rev-vdW-DF2 run on C in place of one Co atom 3.8 Å below the Co/Si-terminated CoSi2(110) surface finished: C height above the topmost atoms of the clean surface = -4.13 Å, displacement Δr of C from its nominal lattice site = 0.34 Å, minimum C–Si interatomic distance = 2.06 Å, QTAIM charge of C = -2.10 e, maximal displacement magnitude among host atoms = 0.19 Å
transition-state theory on ωB97M-V//r2SCAN+rVV10 run on amorphous SiO2 with 4.1 OH per nm², carrying the product of O-H* + MoOCl4 → O-MoOCl3* + HCl, H2 adsorbed, 1.45 nm² cell, gas at 10 Pa (remark: not checked against measurements; one patch of a glass that a learned potential made; the slab has a lower form) finished: log10(θ) at adsorption-desorption equilibrium for the intact molecule, 250 °C, reactions ignored = -6.7
LAK on r2SCAN geometries run on InGaZnO4 with an amorphous structure, O atom (bonded to 1 In and 2 Ga at 1.81 to 2.38 Å), defect-free, quenched sample 2 (remark: such values missed their lab check; a learned potential made the glass) finished: ¹⁷O quadrupole coupling C_Q (eQV_zz/h) = 4.83 MHz
RPBE//rev-vdW-DF2 run on reaction Pt(PF3)4(g) + SiH3CH3(g) → PtSi(s) + 4 PF3(g) + H2(g) + CH4(g) (remark: this method missed its lab check, putting depositions too far uphill) finished: electronic energy change of the reaction, ΔE = -0.12 eV, ΔG_rxn (200 °C, each gas at 1 bar) = -3.09 eV, ΔG_rxn (300 °C, each gas at 1 bar) = -3.65 eV, ΔG_rxn (400 °C, each gas at 1 bar) = -4.21 eV
r²SCAN run on In-Ga-Zn oxide (amorphous, 1:3:2 metal atomic ratio), Zn atom (bonded to 4 O; 3.38 Å from the defect) at interstitial H (charge -1; as a hydroxyl; nearest metals Ga at 2.4 Å, Zn at 2.6 Å, In at 2.9 Å, Zn at 3.0 Å and Zn at 3.0 Å) (remark: not checked against measurements; a learned potential made the glass; metals trap two of the electrons, and in HSE06 such forms are almost never as stable as charge +1; includes a lasting rearrangement of the glass; without the cell's charged background, about 0.2 eV higher per unit of positive charge; with the core hole its sign may differ) finished: initial-state Zn 1s binding energy relative to the average for zinc in the defect-free film = -0.07 eV, initial-state chemical shift of the Zn 1s XPS binding energy from the same atom's defect-free value = -0.13 eV
rev-vdW-DF2 run on an antiparallel bilayer of SnSe2 sliding from AbC AcB to AbC BaC stacking, at +2% biaxial strain, sites lettered from the bottom, anions in capitals (remark: not checked against measurements; sensitive to the choice of valence shells) finished: interlayer binding energy E_b = 19.20 meV/Å², sliding activation barrier E_a = 31.48 meV per unit cell, areal sliding energy barrier = 2.371 meV/Å², maximum interlayer shear stress = 526 MPa
r²SCAN run on In-Ga-Zn oxide (amorphous, 1:2:1 metal atomic ratio), In atom (bonded to 5 O at 2.06 to 2.26 Å), defect-free, quenched sample 2 (remark: such values missed their lab check, which had only other elements; a learned potential made the glass) finished: quadrupole coupling constant C_Q of ¹¹⁵In = -218 MHz, EFG asymmetry parameter η = 0.69
PBE0-D3(BJ)//ωB97X-D3(BJ) run on the gas-phase dissociative electron attachment e⁻ + BCl3(NHMe2) → BCl2(NHMe2) + Cl⁻ (remark: not checked against measurements) finished: 0 K thermochemical limit for the reaction = 1.34 eV
harmonic transition-state theory on optB88-vdW//rev-vdW-DF2 run on splitting of surface-bound NH into hydrogen and nitrogen adatoms on the (111) face of rhodium precovered with 4.0 carbon atoms per square nanometer, 1.01 nm² cell (remark: the same calculation in rev-vdW-DF2 missed its lab check on clean surfaces' barriers) finished: common logarithm of the rate constant of the back reaction in s⁻¹ per site, at 300 °C and unit coverages = 5.9
RPBE//rev-vdW-DF2 run on orthorhombic zirconium disilicide(130) surface in Cmcm, outer planes as cut: Si/Si/ZrSi/Si at depths of 0.0/1.5/1.7/2.7 Å, axes: 3.7 × 14.8 × 3.7 Å (remark: not checked against measurements; the surface reconstructs far from this termination) finished: surface energy per unit area (at mid-range chemical potentials) = 1.38 J/m^2
rev-vdW-DF2//r2SCAN+rVV10 run on clean copper (111) surface, HfCl4 adsorbed on a full inhibitor layer of HCOOH (bound by HCOOH → CHO2* + ½ H2; 6.7 per nm²), 1.48 nm² cell (remark: not checked against measurements; the inhibitors move aside, over an unknown barrier) finished: adsorption energy of the intact molecule, negative when bound = -1.46 eV
r2SCAN+rVV10//rev-vdW-DF2 run on MoO(NH3)(OH)* dissociation to MoO(NH2)(OH)* and H* on the Mo/N termination of β-Mo2N(001) (remark: this method puts whole depositions too far uphill) finished: reaction energy with each species adsorbed separately = -0.35 eV
optB88-vdW//rev-vdW-DF2 run on dissociation of adsorbed CCCHO into adsorbed CCCO and H on Ru(10-15) (remark: not checked against measurements) finished: reaction energy with each species adsorbed separately = -0.10 eV
HSE06 + Boltzmann transport with a constant mean free path run on cubic yttrium hexaboride in Pm-3m, r2SCAN structure (remark: the same calculation in r2SCAN missed its lab check) finished: low-field Hall coefficient R_0 at T = 295 K = -1.60 ×10⁻¹⁰ m³/C
LAK with a full core hole on r2SCAN geometries run on amorphous In-Ga-Zn oxide (In:Ga:Zn = 3:1:2), random O atom, defect-free (remark: such values missed their lab check; a learned potential made the glass) finished: O K-edge XAS onset energy averaged over 32 sites (at a cross section of 0.25 Mb, broadened by 1 eV, aligned to the experimental ZnO peak) = 531.75 eV, min E_onset of the O K edge (32 sites, σ_abs = 0.25 Mb, broadening 1 eV, aligned to exp. ZnO peak) = 530.82 eV, onset energy E_onset of the O K absorption edge at 0.25 Mb (largest of 32 site values, 1 eV broadening, calibrated against the measured ZnO peak) = 532.84 eV, 1σ spread in the O K-edge onset energy across 32 sites = 0.46 eV, mean O K-edge NEXAFS onset of the 4 sites having 3 In as bonded neighbours (threshold of 0.25 Mb, spectra broadened by 1 eV and calibrated to the experimental peak of ZnO) = 531.23 eV, site-averaged oxygen K-edge X-ray absorption onset for the 8 atoms bound to 3 indium and 1 zinc (taken at 0.25 Mb after 1 eV broadening and calibration to the experimental peak of ZnO) = 531.77 eV
B2GP-PLYP-D3(BJ)//ωB97X-D3(BJ) run on gas-phase EI fragmentation pathway MoOClBr + e⁻ → MoOCl + Br⁺ + 2e⁻ (remark: not checked against measurements) finished: 0 K thermochemical limit for the reaction = 15.55 eV
r2SCAN-D4//ωB97X-D3(BJ) run on reactant complex of the gas-phase abstraction Rh(cod)Cp + H → Rh(cyclo[CH2CH2CHCHCH2CHCHCH])Cp + H2, doublet; cod: 1,5-cyclooctadiene (remark: not checked against measurements) finished: 298 K enthalpy referenced to the isolated reactants = -1.5 kJ/mol
r2SCAN-D4//PBE0-D3(BJ) run on gas-phase reaction BMe(NH2)2 → BMe(NH2) + NH2 (remark: not checked against measurements) finished: bond strength as the dissociation enthalpy at T = 298 K = 501.4 kJ/mol
r2SCAN+rVV10 run on wurtzite Al0.75Sc0.25N with Y on 8.33% of the cation sites, (0001) film at +3% biaxial strain, one quasi-random Al32Sc12Y4N48 cell, uniform polarization reversal through the layered hexagonal structure (remark: not checked against measurements) finished: ferroelectric switching barrier = 111.1 meV per formula unit, energy of the polarization-reversed state with respect to the starting state, for a fixed dopant arrangement = 12.9 meV per formula unit
r2SCAN+rVV10 run on NH3 + clean bixbyite In2O3(111) system, coverage 0.56 per nm², intact finished: min. d(N–In), adsorbate N to surface In = 2.33 Å, largest Δr(N–H) upon adsorption = 0.003 Å
rev-vdW-DF2 run on otherwise H-terminated Si(110), band of the antisymmetric Si-H stretch of SiH3 bonded to Si (2 modes per cell) at the reacting site before the step Si2H5* → SiH* + SiH4(g) (at two bonded surface atoms (Si-Si2H5 and Si-H)), 1.3 nm² cell finished: intensity-weighted band centre (harmonic) = 2148 cm^-1
optB88-vdW//rev-vdW-DF2 run on orthorhombic titanium monosilicide(101) surface in Pnma, outer planes as cut: Ti/TiSi/Si/Si at depths of 0.0/1.0/1.4/2.2 Å, axes: 6.5 × 3.6 × 5.0 Å (remark: not checked against measurements) finished: surface energy per unit area = 2.38 J/m^2
harmonic transition-state theory on optB88-vdW//rev-vdW-DF2 run on H transfer from adsorbed SiH3N(CH3)2 to the Si/Ti-terminated C54-TiSi2(131) surface (unit cell with a < b < c) to give SiH2N(CH3)2* and H* (remark: the same calculation in rev-vdW-DF2 missed its lab check on barriers) finished: log10(k_f/s⁻¹) at 200 °C = 13.0, log10(k_f/s⁻¹) at 300 °C = 13.1, log10(k_f/s⁻¹) at 400 °C = 13.1, common logarithm of the rate constant of the back reaction in s⁻¹ per site, at 300 °C and unit coverages = 7.6, log10 γ at 300 °C, γ = reaction probability per gas-surface collision = 0.0
transition-state theory on HSE06-D3(BJ)//r2SCAN+rVV10 run on OH-covered Cu2O(100) (5.6 bridging OH per nm²), a model for native Cu oxide, HfCl4 adsorbed on a full inhibitor layer of ethanol (bound by EtOH + OH* → C2H5O* + H2O; 5.6 per nm²), 1.43 nm² cell, gas at 10 Pa (remark: not checked against measurements; with estimated vibrations) finished: log10(θ) at adsorption-desorption equilibrium for the intact molecule, 250 °C, reactions ignored = -9.1
PBEsol + Boltzmann transport with a constant mean free path run on monoclinic osmium digermanide in C2/m, r2SCAN structure, axes b < c < a (remark: not checked against measurements; it has a gap, or nearly one, in some functional, so may be no metal) finished: orbital MR (B ⊥ I, Bλ = 100 T nm, three-axis average) = 1.9 %, orbital MR (B ⊥ I, Bλ = 1000 T nm, three-axis average) = 82 %, orbital Δρ_∥/ρ_0 averaged over three axes at Bℓ = 100 T·nm = 0.74 %, orbital Δρ_∥/ρ_0 averaged over three axes at Bℓ = 1000 T·nm = 19 %
transition-state theory on ωB97M(2)//PBE0-D3(BJ) run on gas-phase reaction Hf(OMe)4 + H2S → Hf(OMe)3(SH) + MeOH (remark: not checked against measurements; the saddle lies below the separated products; the barrier from the reactants' complex may be much higher) finished: log10 of the pseudo-first-order rate constant in s⁻¹ at 100 Pa of co-reactant and 200 °C = 1.2, log10 of the pseudo-first-order rate constant in s⁻¹ at 100 Pa of co-reactant and 300 °C = 1.5, log10 of the pseudo-first-order rate constant in s⁻¹ at 100 Pa of co-reactant and 400 °C = 1.8
r2SCAN+rVV10 run on β2(2×4) GaAs (001) slab with an otherwise bare surface, reaction C2H5* → H* + C2H4(g) (β-hydride elimination; the group's β H atom goes to a surface Ga atom that is bonded to its site) at the two atoms of one dimer (As-C2H5 and bare As), the dimer is a top one, 2.55 nm² cell (remark: not checked against measurements) finished: energy change of reaction, final state = separated products = 1.50 eV, reaction energy with products still adsorbed = 1.34 eV, energy needed to release the adsorbed product into the gas phase = 0.16 eV
optB88-vdW run on graphite (carbon) in P63/mmc finished: relaxed volume difference with respect to the rev-vdW-DF2 value = 0.6 %
r2SCAN+rVV10 run on octafluorocyclobutane adsorbed on bare β-Ga2O3(010), coverage 0.73 per nm², intact (remark: not checked against measurements; the surface is metastable, as it has a lower form) finished: binding energy to the surface (negative if bound) = -0.67 eV
B2GP-PLYP-D3(BJ)//ωB97X-D3(BJ) run on gas-phase EI fragmentation pathway ScOF + e⁻ → ScO + F⁺ + 2e⁻ (remark: not checked against measurements) finished: 0 K thermochemical limit for the reaction = 23.33 eV
r2SCAN+rVV10 run on amorphous MgSiO3, reaction Mg-O + H2O → Mg-OH + H-O of one molecule with one Mg-O bond, at one 1.91 Å bond picked for a low transition state, with the attacked Mg bonded to 5 O, and the leaving O to 1 Si and 2 Mg at angles of 88° and 170° to the bond (remark: not checked against measurements; a learned potential made the glass; other bonds change too; the search is unsure in glasses with a metal) finished: pre-reaction complex (PRC) formation energy from the free gas molecule and the empty glass host = -1.45 eV
RPBE on rescaled PBEsol geometries run on cubic ruthenium monoaluminide(320) surface in Pm-3m, unreconstructed, vicinal to (110), second lowest-energy edge termination in PBEsol at midway chemical potentials, whose least coordinated atom is Ru with 8 neighbours, with 0.5 fewer Al atoms per period than the crystal and its terraces would have (remark: not checked against measurements) finished: work function = 4.38 eV